## β-SiC, substitutional Cu impurity at the Si site (Cu_Si), charge -1, 2 unpaired electrons, no free-carrier scattering, 1e20 defects/cm³
HSE06 (partly with r²SCAN force constants) + T-matrix and Boltzmann transport results
remark: the same calculation in r2SCAN missed its lab check on dopants that give free carriers; the defect's scattering is probably a little low; leaves out scattering by the defect's spin or reorientation; rough, as its electronic state depends on the k-points
mean phonon-defect scattering rate (2 THz): 9.1 ns⁻¹
mean phonon-defect scattering rate (3 THz): 230 ns⁻¹
mean phonon-defect scattering rate (4 THz): 410 ns⁻¹
mean phonon-defect scattering rate (6 THz): 250 ns⁻¹
mean phonon-defect scattering rate (8 THz): 140 ns⁻¹
mean phonon-defect scattering rate (12 THz): 110 ns⁻¹

## zinc-blende BN, Cl interstitial (Cl_i), charge +1, no free-carrier scattering, 1e20 defects/cm³
r²SCAN + T-matrix and Boltzmann transport results
remark: this method missed its lab check on dopants that give free carriers; the defect's scattering is probably a little low; rough, as a distortion around the defect is nearly unstable
mean phonon-defect scattering rate (3 THz): 490 ns⁻¹
mean phonon-defect scattering rate (4 THz): 45 ns⁻¹
mean phonon-defect scattering rate (6 THz): 25 ns⁻¹
mean phonon-defect scattering rate (8 THz): 110 ns⁻¹
mean phonon-defect scattering rate (12 THz): 180 ns⁻¹
mean phonon-defect scattering rate (16 THz): 180 ns⁻¹

## cubic MgO (Fm-3m, no. 225), substitutional Re impurity at the Mg site (Re_Mg), charge +2, 3 unpaired electrons, no free-carrier scattering, 1e20 defects/cm³
HSE06 (partly with r²SCAN force constants) + T-matrix and Boltzmann transport results
remark: the same calculation in r2SCAN missed its lab check on dopants that give free carriers; the defect's scattering is probably a little low; leaves out scattering by the defect's spin or reorientation
mean phonon-defect scattering rate (2 THz): 5.4 ns⁻¹
mean phonon-defect scattering rate (3 THz): 54 ns⁻¹
mean phonon-defect scattering rate (4 THz): 360 ns⁻¹
mean phonon-defect scattering rate (6 THz): 140 ns⁻¹
mean phonon-defect scattering rate (8 THz): 84 ns⁻¹
mean phonon-defect scattering rate (12 THz): 180 ns⁻¹

## alpha-Ga2O3 (R-3c), interstitial Al, charge +3, no free-carrier scattering, 1e20 defects/cm³
HSE06 (partly with r²SCAN force constants) + T-matrix and Boltzmann transport results
remark: the same calculation in r2SCAN missed its lab check on dopants that give free carriers; the defect's scattering is probably a little low
mean phonon-defect scattering rate (1.5 THz): 13 ns⁻¹
mean phonon-defect scattering rate (2 THz): 46 ns⁻¹
mean phonon-defect scattering rate (3 THz): 300 ns⁻¹
mean phonon-defect scattering rate (4 THz): 180 ns⁻¹
mean phonon-defect scattering rate (6 THz): 170 ns⁻¹
mean phonon-defect scattering rate (8 THz): 230 ns⁻¹

## wurtzite ZnO (P63mc, no. 186), substitutional Pb impurity at the Zn site (Pb_Zn), neutral, 1e20 defects/cm³
PBEsol (partly with r²SCAN force constants) + T-matrix and Boltzmann transport results
remark: the same calculation in r2SCAN missed its lab check
mean phonon-defect scattering rate (1.5 THz): 180 ns⁻¹
mean phonon-defect scattering rate (2 THz): 42 ns⁻¹
mean phonon-defect scattering rate (3 THz): 48 ns⁻¹
mean phonon-defect scattering rate (4 THz): 45 ns⁻¹

## rhombohedral GaInZnO4 (R3m, no. 160), substitutional P impurity at the O site (P_O), ordered model, (3 Ga + 1 Zn)-coordinated O site, charge +1, P relaxed off the site, no free-carrier scattering, 1e20 defects/cm³
r²SCAN + T-matrix and Boltzmann transport results
remark: this method missed its lab check on dopants that give free carriers; the defect's scattering is probably a little low; the real, disordered material conducts heat much less well
mean phonon-defect scattering rate (0.5 THz): 0.051 ns⁻¹
mean phonon-defect scattering rate (1 THz): 0.98 ns⁻¹

## baddeleyite-type HfO2, substitutional P impurity at the O site (P_O), threefold O site, charge +1, P relaxed off the site, like an interstitial beside a vacancy, no free-carrier scattering, 1e20 defects/cm³
r²SCAN + T-matrix and Boltzmann transport results
remark: this method missed its lab check on dopants that give free carriers; the defect's scattering is probably a little low; the host's anharmonic force constants fit less well than usual
mean phonon-defect scattering rate (1.5 THz): 7.9 ns⁻¹
mean phonon-defect scattering rate (2 THz): 33 ns⁻¹
mean phonon-defect scattering rate (3 THz): 75 ns⁻¹
mean phonon-defect scattering rate (4 THz): 87 ns⁻¹
mean phonon-defect scattering rate (6 THz): 130 ns⁻¹
mean phonon-defect scattering rate (8 THz): 130 ns⁻¹